{"formula": "a-Al2O3 (7.2 OH/nm²)", "case": "Mo(CO)6 adsorbed on a full inhibitor layer of pivalic acid (bound by tBuCOOH + OH* → C5H9O2* + H2O; 3.6 per nm²), less one molecule per cell,, surface cell area 1.11 nm²", "xc": "transition-state theory on optB88-vdW//r²SCAN+rVV10", "remark": "not checked against measurements; one patch of a glass that a learned potential made; the slab has a lower form; with estimated vibrations", "Arrhenius E_a for molecular desorption at 250 °C [eV]": 0.59, "log10(k_des/s⁻¹) for molecular desorption at 150 °C": 9.4, "log10(k_des/s⁻¹) for molecular desorption at 250 °C": 10.7, "log10(k_des/s⁻¹) for molecular desorption at 350 °C": 11.6}
{"formula": "amorphous Si3N4 with 4.3 NH2 and 4.3 NH per nm²", "case": "MoCl5 adsorbed on a full inhibitor layer of benzotriazole (bound by benzotriazole + NH2* → C6H4N3* + NH3; 3.4 per nm²), less one molecule per cell,, 1.16 nm² cell", "xc": "transition-state theory on HSE06-D3(BJ)//r²SCAN+rVV10", "remark": "not checked against measurements; one patch of a glass that a learned potential made; the slab has a lower form; with estimated vibrations", "Arrhenius E_a for molecular desorption at 400 °C [eV]": 1.38, "log10(k_des/s⁻¹) for molecular desorption at 250 °C": 5.7, "log10(k_des/s⁻¹) for molecular desorption at 400 °C": 8.7, "log10(k_des/s⁻¹) for molecular desorption at 550 °C": 10.6}
{"formula": "methylated amorphous SiO2 (a model of SiOCH), with 2.8 Si-CH3 and 1.4 OH per nm²", "case": "bis(ethylcyclopentadienyl)ruthenium adsorbed on a full inhibitor layer of octylphosphonic acid (bound by OctPO3H2 + OH* → PC8H18O3* + H2O; 0.7 per nm²), 1.45 nm² cell", "xc": "transition-state theory on HSE06-D3(BJ)//r²SCAN+rVV10", "remark": "not checked against measurements; one patch of a glass that a learned potential made; the slab may have a lower form; with estimated vibrations", "Arrhenius E_a for molecular desorption at 250 °C [eV]": 0.90, "log10(k_des/s⁻¹) for molecular desorption at 150 °C": 7.5, "log10(k_des/s⁻¹) for molecular desorption at 250 °C": 9.6, "log10(k_des/s⁻¹) for molecular desorption at 350 °C": 11.0}
{"formula": "bare Ru(0001)", "case": "TiCl4 adsorbed on a full inhibitor layer of bis(dimethylamino)dimethylsilane (bound by SiMe2(NMe2)2 → SiC6H17N2* + ½ H2; 1.9 per nm²), 1.57 nm² cell", "xc": "transition-state theory on rev-vdW-DF2//r²SCAN+rVV10", "remark": "not checked against measurements; it binds more strongly between the inhibitors; the adsorbed precursor is ionized, so this holds only at about one per cell; with estimated vibrations", "Arrhenius E_a for molecular desorption at 250 °C [eV]": 0.68, "log10(k_des/s⁻¹) for molecular desorption at 150 °C": 8.0, "log10(k_des/s⁻¹) for molecular desorption at 250 °C": 9.6, "log10(k_des/s⁻¹) for molecular desorption at 350 °C": 10.7}
{"formula": "amorphous HfO2 with 6.7 OH per nm²", "case": "HfI4 adsorbed on a full inhibitor layer of butylphosphonic acid (bound by BuPO3H2 + OH* → PC4H10O3* + H2O; 3.3 per nm²), less one molecule per cell,, 1.19 nm² cell", "xc": "transition-state theory on r²SCAN+rVV10", "remark": "not checked against measurements; one patch of a glass that a learned potential made; with estimated vibrations", "Arrhenius E_a for molecular desorption at 250 °C [eV]": 1.51, "log10(A_des / s⁻¹) for molecular desorption at 250 °C": 18.1, "log10(k_des/s⁻¹) for molecular desorption at 150 °C": 0.1, "log10(k_des/s⁻¹) for molecular desorption at 250 °C": 3.5, "log10(k_des/s⁻¹) for molecular desorption at 350 °C": 5.9}
{"formula": "wurtzite CoO(0001) with 5.7 bridging OH per nm² (a model of native cobalt oxide)", "case": "(cyclopentadienyl)trimethoxohafnium adsorbed, surface cell area 1.40 nm²", "xc": "transition-state theory on optB88-vdW//r²SCAN+rVV10", "remark": "not checked against measurements; includes a rearrangement of the surface; this method nearly closes the oxide's gap", "Arrhenius E_a for molecular desorption at 250 °C [eV]": 2.10, "log10(k_des/s⁻¹) for molecular desorption at 150 °C": -1.4, "log10(k_des/s⁻¹) for molecular desorption at 250 °C": 3.4, "log10(k_des/s⁻¹) for molecular desorption at 350 °C": 6.6, "log10(k_des/s⁻¹) for molecular desorption at 450 °C": 8.9}
{"formula": "pristine (100) surface of TiN", "case": "MoCl5 adsorbed on a full inhibitor layer of 1,2,4-triazole (bound by triazole → C2H2N3* + ½ H2; 5.6 per nm²), surface cell area 1.78 nm²", "xc": "transition-state theory on rev-vdW-DF2//r²SCAN+rVV10", "remark": "not checked against measurements; its electronic state is in doubt; with estimated vibrations", "Arrhenius E_a for molecular desorption at 400 °C [eV]": 1.15, "log10(k_des/s⁻¹) for molecular desorption at 250 °C": 8.2, "log10(k_des/s⁻¹) for molecular desorption at 400 °C": 10.7, "log10(k_des/s⁻¹) for molecular desorption at 550 °C": 12.2}
{"formula": "a-TiO2 (4.1 OH/nm²)", "case": "H2O adsorbed on a full inhibitor layer of ethanol (bound by EtOH + OH* → C2H5O* + H2O; 4.1 per nm²), surface cell area 1.46 nm²", "xc": "transition-state theory on ωB97M-V//r²SCAN+rVV10", "remark": "r2SCAN+rVV10 missed its lab check on layers' densities and losses; one patch of a glass that a learned potential made", "Arrhenius E_a for molecular desorption at 250 °C [eV]": 0.74, "log10(k_des/s⁻¹) for molecular desorption at 150 °C": 7.9, "log10(k_des/s⁻¹) for molecular desorption at 250 °C": 9.6, "log10(k_des/s⁻¹) for molecular desorption at 350 °C": 10.7, "log10(k_des/s⁻¹) for molecular desorption at 450 °C": 11.5}
{"formula": "W(110) (clean surface)", "case": "hexanethiol adsorbed, surface cell area 1.13 nm²", "xc": "transition-state theory on rev-vdW-DF2//r²SCAN+rVV10", "remark": "this method missed its lab check on desorption", "Arrhenius E_a for molecular desorption at 250 °C [eV]": 1.96, "log10(k_des/s⁻¹) for molecular desorption at 150 °C": -4.4, "log10(k_des/s⁻¹) for molecular desorption at 250 °C": 0.1, "log10(k_des/s⁻¹) for molecular desorption at 350 °C": 3.1, "log10(k_des/s⁻¹) for molecular desorption at 450 °C": 5.3}
{"formula": "hydroxylated m-ZrO2(-111) with 4.5 × 10¹⁴ bridging OH/cm²", "case": "tetrakis(dimethylamido)molybdenum adsorbed, surface cell area 1.33 nm²", "xc": "transition-state theory on optB88-vdW//r²SCAN+rVV10", "remark": "not checked against measurements; includes a rearrangement of the surface", "Arrhenius E_a for molecular desorption at 250 °C [eV]": 1.21, "log10(k_des/s⁻¹) for molecular desorption at 150 °C": 8.0, "log10(k_des/s⁻¹) for molecular desorption at 250 °C": 10.8, "log10(k_des/s⁻¹) for molecular desorption at 350 °C": 12.6}
{"formula": "bare Mo(110)", "case": "HfCl4 adsorbed on a full inhibitor layer of bis(dimethylamino)dimethylsilane (bound by SiMe2(NMe2)2 → SiC6H17N2* + ½ H2; 2.0 per nm²), less one molecule per cell,, 1.54 nm² cell", "xc": "transition-state theory on optB88-vdW//r²SCAN+rVV10", "remark": "not checked against measurements; with estimated vibrations", "Arrhenius E_a for molecular desorption at 250 °C [eV]": 2.64, "log10(k_des/s⁻¹) for molecular desorption at 150 °C": -14.3, "log10(k_des/s⁻¹) for molecular desorption at 250 °C": -8.3, "log10(k_des/s⁻¹) for molecular desorption at 350 °C": -4.2}
{"formula": "amorphous WO3 with 4.1 OH per nm² (a model of tungsten's native oxide)", "case": "bis(ethylcyclopentadienyl)ruthenium adsorbed on a full inhibitor layer of (dimethylamino)trimethylsilane (bound by SiMe3(NMe2) + H* → SiC3H9* + C2H7N; 2.7 per nm²), 1.46 nm² cell", "xc": "transition-state theory on r²SCAN+rVV10", "remark": "not checked against measurements; one patch of a glass that a learned potential made; with estimated vibrations", "Arrhenius E_a for molecular desorption at 250 °C [eV]": 0.56, "log10(A_des / s⁻¹) for molecular desorption at 250 °C": 18.2, "log10(k_des/s⁻¹) for molecular desorption at 150 °C": 11.6, "log10(k_des/s⁻¹) for molecular desorption at 250 °C": 12.9}